Calculated properties

At the r²SCAN level, F8La2Ra (space group C2/m) shows a mean Bader charge (Ra) of 1.79 e, a mean Bader charge (La) of 2.37 e and a mean Bader charge (F) of -0.82 e. According to r²SCAN, Au3GaSn (space group C2/m) has a mean Bader charge (Au) of -0.51 e, a mean Bader charge (Ga) of 0.74 e and a mean Bader charge (Sn) of 0.78 e. At the r²SCAN level, FNa3Se (space group Pm-3m) shows a mean Bader charge (Na) of 0.85 e, a mean Bader charge (Se) of -1.64 e and a mean Bader charge (F) of -0.92 e. At the r2SCAN+rVV10 level, C10H13AgO2S2 (space group P-1) shows a mean Bader charge (Ag) of 0.54 e, a mean Bader charge (H) of 0.07 e, a mean Bader charge (C) of 0.09 e, a mean Bader charge (O) of -1.25 e and a mean Bader charge (S) of 0.03 e. According to r2SCAN+rVV10, FeMo2O10 (space group P-1) has a mean Bader charge (Fe) of 1.89 e, a mean Bader charge (Mo) of 2.81 e and a mean Bader charge (O) of -0.75 e. At the r2SCAN+rVV10 level, BiCCaLa2 (space group P4/mmm) shows a mean Bader charge (Ca) of 1.32 e, a mean Bader charge (La) of 1.35 e, a mean Bader charge (C) of -2.11 e and a mean Bader charge (Bi) of -1.92 e. At the r²SCAN level, Ag2CaPd4 (space group I4/mmm) shows a mean Bader charge (Ca) of 1.42 e, a mean Bader charge (Pd) of -0.36 e and a mean Bader charge (Ag) of 0.02 e. According to r²SCAN, B3Ca5N6 (space group Im-3m) has a mean Bader charge (Ca) of 1.49 e, a mean Bader charge (B) of 2.10 e and a mean Bader charge (N) of -2.29 e. According to r²SCAN, Ag6F12Re (space group R-3) has a mean Bader charge (Ag) of 0.92 e, a mean Bader charge (Re) of 2.76 e and a mean Bader charge (F) of -0.69 e. At the r²SCAN level, La6Pd2Sn (space group Immm) shows a mean Bader charge (La) of 0.88 e, a mean Bader charge (Pd) of -1.67 e and a mean Bader charge (Sn) of -1.96 e. At the r2SCAN+rVV10 level, C10H16O2 (space group P21) shows a mean Bader charge (C) of 0.14 e, a mean Bader charge (H) of 0.05 e and a mean Bader charge (O) of -1.14 e. At the r2SCAN+U level, Ca4CoO6 (space group R-3c) shows a mean Bader charge (Ca) of 1.56 e, a mean Bader charge (Co) of 1.58 e and a mean Bader charge (O) of -1.30 e.